Computed values

ordered Mo₀.₅W₀.₅Pt (No. 12); TPSS; mean density of states in a window of roughly ±0.4 eV centred on EF: 0.643 states/eV per atom
Au₂NiSc₃ (No. 164); hybrid DFT (HSE06); mean density of states in a window of roughly ±0.4 eV centred on EF: 0.534 states/eV per atom
Ba₂CuSn₃ (No. 69), neutral Cu monovacancy, 24-atom supercell; DFT (r2SCAN); mean density of states in a window of roughly ±0.4 eV centred on EF: 0.435 states/eV per atom
β-tungsten diphosphide, W-site Se, 1/12 substitution; hybrid DFT (HSE06); mean density of states in a window of roughly ±0.4 eV centred on EF: 0.122 states/eV per atom
Ta2IrAl3 (P63/mmc), neutral Ir vacancy, 36-atom cell; DFT (PBEsol); mean density of states in a window of roughly ±0.4 eV centred on EF: 0.557 states/eV per atom
Fe3Ge (Pm-3m), Sb substituting for Ge, 1 in 8; DFT (r2SCAN); mean density of states in a window of roughly ±0.4 eV centred on EF: 0.452 states/eV per atom; spin polarization near the Fermi level: -11.83 %; largest local magnetic moment (spin contribution): 2.756 Bohr magnetons
SrZnSb2 (P4/nmm); hybrid DFT (HSE06) (remark: doubtful); mean density of states in a window of roughly ±0.4 eV centred on EF: 0.107 states/eV per atom
Au₄Cu₃Zn (No. 12); optB88-vdW; mean density of states in a window of roughly ±0.4 eV centred on EF: 0.287 states/eV per atom
Au₆Pd₇Sn₃ (No. 123), neutral Sn-on-Au antisite (site 3 of 3), 32-atom supercell; DFT (r2SCAN); mean density of states in a window of roughly ±0.4 eV centred on EF: 0.331 states/eV per atom
BaPPt₂ (No. 141); DFT (r2SCAN); mean density of states in a window of roughly ±0.4 eV centred on EF: 0.342 states/eV per atom
TaW3S4Se4 (Pm), Bi substituting for W (site 3 of 3), 1 in 6; r2SCAN+D3(BJ); mean density of states in a window of roughly ±0.4 eV centred on EF: 0.380 states/eV per atom
HfNi4Al3 (R-3m), neutral Ni vacancy (next to 5 Al, 3 Hf and 6 Ni), 32-atom cell; HSE12; mean density of states in a window of roughly ±0.4 eV centred on EF: 0.341 states/eV per atom
Cu₉Mg₂Y (No. 12), neutral Cu-on-Mg antisite, 36-atom supercell; optB88-vdW; mean density of states in a window of roughly ±0.4 eV centred on EF: 0.398 states/eV per atom
Cu₆La₂P₃ (No. 157), neutral Cu monovacancy (10-fold site), 33-atom supercell; DFT (PBEsol); mean density of states in a window of roughly ±0.4 eV centred on EF: 0.392 states/eV per atom
Hf3TiSe6Te2 (P2/m); r2SCAN+D3(BJ); mean density of states in a window of roughly ±0.4 eV centred on EF: 0.264 states/eV per atom
Ge₆Ir₄Y (No. 121); DFT (PBEsol); mean density of states in a window of roughly ±0.4 eV centred on EF: 0.320 states/eV per atom
CoGa₂Ti₆ (No. 189), Ti-site Mn (14-fold site), doped with 16.7% manganese; DFT (PBEsol); mean density of states in a window of roughly ±0.4 eV centred on EF: 1.010 states/eV per atom
Hf2GaAs3 (P-4m2); hybrid DFT (HSE06); mean density of states in a window of roughly ±0.4 eV centred on EF: 0.277 states/eV per atom
IrMnZr (No. 12); hybrid DFT (HSE06); mean density of states in a window of roughly ±0.4 eV centred on EF: 0.629 states/eV per atom; spin polarization near the Fermi level: 0.08 %; largest local magnetic moment (spin contribution): 3.677 Bohr magnetons
1T-silicon ditelluride, Si-site Ni, 1/9 substitution; hybrid DFT (HSE06) (remark: doubtful); mean density of states in a window of roughly ±0.4 eV centred on EF: 0.251 states/eV per atom
AgPt₂Sc (No. 139), neutral Ag-on-Pt antisite, 32-atom supercell; OFR2; mean density of states in a window of roughly ±0.4 eV centred on EF: 0.341 states/eV per atom
Co₆NbTi₅ (No. 71); DFT (r2SCAN); mean density of states in a window of roughly ±0.4 eV centred on EF: 0.811 states/eV per atom
Ag5Al3 (P-4m2); hybrid DFT (HSE06); mean density of states in a window of roughly ±0.4 eV centred on EF: 0.217 states/eV per atom
C₃Hf₆O₂ (No. 12); r2SCAN+rVV10; mean density of states in a window of roughly ±0.4 eV centred on EF: 0.269 states/eV per atom
AlLa (No. 63); DFT (PBEsol); mean density of states in a window of roughly ±0.4 eV centred on EF: 0.696 states/eV per atom
AlNTi (No. 119); MS0 (remark: doubtful: the average over energy may be far from the value at the Fermi level itself, and can even change the other way); mean density of states in a window of roughly ±0.4 eV centred on EF: 0.515 states/eV per atom
TaRu2Rh (P4/mmm), neutral Rh-on-Ru antisite, 32-atom cell; hybrid DFT (HSE06); mean density of states in a window of roughly ±0.4 eV centred on EF: 0.719 states/eV per atom
Sr2PtCu3Ge4 (C222), Bi substituting for Ge (site 3 of 3), 1 in 12; DFT (PBEsol); mean density of states in a window of roughly ±0.4 eV centred on EF: 0.425 states/eV per atom
InMnV₆ (No. 200); DFT (PBEsol); mean density of states in a window of roughly ±0.4 eV centred on EF: 0.968 states/eV per atom
AuNi₂Sn₄ (No. 166), Au-site Zn, 1/4 substitution; SOGGA; mean density of states in a window of roughly ±0.4 eV centred on EF: 0.392 states/eV per atom
Ca2Cu4ZnGe3 (P-4m2), Al substituting for Zn, 1 in 4; r2SCAN+D3(BJ); mean density of states in a window of roughly ±0.4 eV centred on EF: 0.364 states/eV per atom
F₆RbTc (No. 166); DFT (PBEsol) (remark: doubtful: the average over energy may be far from the value at the Fermi level itself, and can even change the other way); mean density of states in a window of roughly ±0.4 eV centred on EF: 1.036 states/eV per atom